r2SCAN meta-GGA gives L12 Pt$_3$Co an a-axis length of 3.871 Å. When it is measured, a = 3.83 Å (cP4).